half-Heusler NiYSb
functional: PBEsol
hole eff. mass (directional harmonic avg.): 0.258 m₀
maximum zone-centre vibrational frequency of the computational cell: 209.4 cm⁻¹

Ti3MoSi2C6 (C2), neutral C vacancy (site 1 of 3), 36-atom cell
functional: r2SCAN
electronic DOS in a window of about ±0.4 eV centered on the Fermi energy: 0.449 states/eV per atom

Cd2BaP2(10-11) (P-3m1), t_film = 3.4 Å
functional: LAK
electron affinity χ: 2.44 eV

CsSbO2(001) (C2/c), t_film = 7.1 Å
functional: BLYP+D3
electron affinity χ: 1.56 eV

Cr3Ge (Pm-3n), neutral Ge vacancy, 32-atom cell, Cr-rich
functional: MACE-MPA-0 (machine-learned potential)
defect formation enthalpy ΔHf: 2.73 eV

BiSb3Se2Te4 (Cm), neutral tellurium self-interstitial, 30-site supercell
functional: PBE+D3(BJ)
maximum host-atom displacement: 1.589 angstrom

Y4SeSTe4 (Imm2)
functional: LDA
calculated minimum direct band gap: 0.803 eV

hexagonal CdTe(11-20), t_film = 9.2 Å
functional: LDA
ionization energy: 5.62 eV
experimental value: CdTe (phase not stated): ionisation energy 5.78 eV (photothreshold)